Calculated properties

According to r2SCAN-D4//ωB97X-D3(BJ), the gas-phase insertion reaction of SiF<sub>2</sub> with Si(CH<sub>3</sub>)<sub>4</sub> giving CH<sub>3</sub>Si(CH<sub>3</sub>)<sub>2</sub>SiF<sub>2</sub>CH<sub>3</sub> (remark: the same calculation in ωB97M-V missed its lab check on activation energies) has an enthalpy of the singlet transition state relative to the separated reactants at 298 K of 106.1 kJ mol⁻¹. According to PW6B95-D3(BJ)//ωB97X-D3(BJ), the gas-phase abstraction MoH2(EtCp)2 + OH → MoH2(cyclo[C(CHCH3)CHCHCHCH])(EtCp) + H2O (remark: the same calculation in ωB97M-V missed its lab check on activation energies) has an activation enthalpy at 298 K relative to the separated reactants on the doublet surface of -47.1 kJ mol⁻¹. At the ωB97M-V//ωB97X-D3(BJ) level, the gas-phase ligand exchange PtH2(MeCp)(CH3) + BH3 → PtH3(MeCp) + BH2CH3 (remark: not checked against measurements) shows an enthalpy of the singlet transition state relative to the separated reactants at 298 K of 65.8 kJ mol⁻¹. At the PBE0-D3(BJ)//ωB97X-D3(BJ) level, the vapor-phase ligand metathesis of TaHCl<sub>4</sub> with SiH<sub>4</sub> giving TaH<sub>2</sub>Cl<sub>3</sub> and SiH<sub>3</sub>Cl (remark: not checked against measurements) shows an enthalpy of the singlet transition state relative to the separated reactants at 298 K of 79.7 kJ mol⁻¹. According to PW6B95-D3(BJ)//ωB97X-D3(BJ), the gas-phase proton-transfer reaction VCl<sub>4</sub> + N<sub>2</sub>H<sub>4</sub> → V(NH<sub>2</sub>NH)Cl<sub>3</sub> + HCl (remark: the same calculation in ωB97M-V missed its lab check on activation energies) has an activation enthalpy at 298 K relative to the separated reactants on the doublet surface of -19.9 kJ mol⁻¹. According to r2SCAN-D4//ωB97X-D3(BJ), the gas-phase protolysis TiI4 + PH3 → Ti(PH2)I3 + HI (remark: the same calculation in ωB97M-V missed its lab check on activation energies) has an enthalpy of the singlet transition state relative to the separated reactants at 298 K of 137.0 kJ mol⁻¹. According to PW6B95-D3(BJ)//ωB97X-D3(BJ), the vapor-phase conversion of RuF5 to Ru((CH3)3CNH)F4 by protonolysis with (CH3)3CNH2 (byproduct HF) (remark: the same calculation in ωB97M-V missed its lab check on activation energies) has an activation enthalpy ΔH‡ at 298 K (quartet pathway, relative to isolated reactants) of -98.6 kJ mol⁻¹. At the r2SCAN-D4//ωB97X-D3(BJ) level, the gas-phase ligand exchange MoH2Cp2 + Al(N(CH3)2)3 → MoH(N(CH3)2)Cp2 + AlH(N(CH3)2)2 (remark: not checked against measurements; the saddle lies below the separated products) shows an enthalpy of the singlet transition state relative to the separated reactants at 298 K of 91.2 kJ mol⁻¹. According to PW6B95-D3(BJ)//ωB97X-D3(BJ), the vapor-phase ligand metathesis of SnCl<sub>4</sub> with SiF<sub>4</sub> giving SnCl<sub>3</sub>F and SiClF<sub>3</sub> (remark: not checked against measurements) has an enthalpy of the singlet transition state relative to the separated reactants at 298 K of 119.4 kJ mol⁻¹. According to r2SCAN-D4//ωB97X-D3(BJ), the gas-phase reaction MoO2Br2 + Si(NH2)(OSiH3)3 → MoO(OSi(OSiH3)3)(NH2)Br2 (second reactant: a molecular model of an amino group on oxide; surface modeled: silicon oxynitride) (remark: not checked against measurements; another of the model's groups binds in the highest saddle, which may lie too low) has an enthalpy of the singlet transition state relative to the separated reactants at 298 K of 7.9 kJ mol⁻¹. At the PW6B95-D3(BJ)//ωB97X-D3(BJ) level, the vapor-phase ligand metathesis of SiHI<sub>2</sub>CH<sub>3</sub> with Al(CH<sub>3</sub>)<sub>3</sub> giving SiI<sub>2</sub>(CH<sub>3</sub>)<sub>2</sub> and AlH(CH<sub>3</sub>)<sub>2</sub> (remark: not checked against measurements) shows an enthalpy of the singlet transition state relative to the separated reactants at 298 K of 66.9 kJ mol⁻¹. According to PBE0-D3(BJ)//ωB97X-D3(BJ), the gas-phase protolysis Pt(CH3)3Cp + HBr → Pt(CH3)3Br + CpH (remark: the same calculation in ωB97M-V missed its lab check on activation energies) has an enthalpy of the singlet transition state relative to the separated reactants at 298 K of 58.4 kJ mol⁻¹.